mBEEF run on Pt₂Cu₂Ga [R3̄m, No. 166] finished: density of states within about 0.2 eV of the Fermi level = 0.539 states/eV per atom
SevenNet-0 (machine-learned potential) run on LuMoFe [Imma, No. 74] finished: volume = 17.6 Å³/atom
SevenNet-0 (machine-learned potential) run on CdOsCl₆ [R3̄, No. 148] finished: lowest optical phonon at the zone centre (negative if imaginary) = 52.36 cm⁻¹
DFT (PBEsol) run on Fe₂Pd₂Ni₅ [C2/m, No. 12], biaxially strained by +1.5% in the (010) plane finished: volume = 11.8 Å³/atom
HISS+SOC run on ordered Ba₀.₅Sr₀.₅ZrO₃ [R3m, No. 160], under 15 GPa pressure (remark: doubtful: the cell's symmetry or starting geometry may have kept it from a lower structure) finished: theoretical smallest direct gap = 5.819 eV
r2SCAN meta-GGA run on MgZn₆Se₅Te₂ [R3m, No. 160], biaxially strained by +0.8% in the (0001) plane finished: strain normal to the (0001) plane = -0.505 %
r2SCAN+rVV10 run on PdNi₃Au₃In₃ [P3m1, No. 156] finished: density of states within about 0.2 eV of the Fermi level = 0.496 states/eV per atom
r2SCAN meta-GGA run on NaLiMnS2 [Cm] finished: volume = 18.9 Å³/atom
SCAN0 run on Sc₂GeSe₄ [C2/m, No. 12] finished: theoretical band gap = 1.81 eV
TPSSh run on Cs₂ZrClBr₅ [I4mm, No. 107] finished: volume = 39.4 Å³/atom
DFT (PBEsol) run on GaAl₂P₃ [Cc, No. 9], +2% [100] uniaxial strain, lateral dimensions fixed finished: mean electron effective mass = 0.34 m_e
CHGNet 0.3.0 (machine-learned potential) run on hexagonal HfB₂, +1% [0001] uniaxial strain finished: lowest optical phonon at the zone centre (negative if imaginary) = 230.4 cm⁻¹